crystal & symmetry & method & largest spin moment on one atom [μB] \\
\hline
trigonal CaInVF$_{6}$ & P312, No. 149 & DFT (LDA) & 1.805 \\